Computed values

formula  symmetry  case  method  remark  result
Li₂TaNbO₄  P6̄m2, #187  (3,3) superlattice  r²SCAN  -  density 7.688 g/cm³; mean distance to the nearest neighbour 2.114 Å; lattice constant a 2.898 Å; lattice constant c 31.33 Å; mean distance from Nb to its 6 nearest neighbours 2.135 Å; mean distance from Ta to its 6 nearest neighbours 2.141 Å
VFe₂NiPt  P2/c, #13  (2,2) superlattice  GGA-PBEsol  doubtful  density 11.43 g/cm³; mean distance to the nearest neighbour 2.463 Å; lattice constant a 5.790 Å; lattice constant b 7.170 Å; lattice constant c 8.146 Å; β of the conventional cell 134.3 °
Mg₂LaSmCu₄  P3̄m1, #164  (2,2) superlattice  GGA-PBEsol  -  density 6.290 g/cm³; mean distance to the nearest neighbour 2.763 Å; lattice constant a 4.571 Å; lattice constant c 17.28 Å; mean distance from La to its 14 nearest neighbours 3.191 Å; mean distance from Sm to its 14 nearest neighbours 3.133 Å
Hf₄AgHgN₂  P6̄m2, #187  (1,1) superlattice  r²SCAN  -  density 13.36 g/cm³; mean distance to the nearest neighbour 2.428 Å; lattice constant a 3.244 Å; lattice constant c 14.33 Å; mean distance from Hg to its 12 nearest neighbours 3.137 Å; mean distance from Ag to its 12 nearest neighbours 3.120 Å